First-principles data

## NiAg3Cu4 (Cm)
PBEsol results
remark: doubtful
spin polarization P close to the Fermi level: -4.34 %
maximum spin magnetic moment on a single atom: 0.082 Bohr magnetons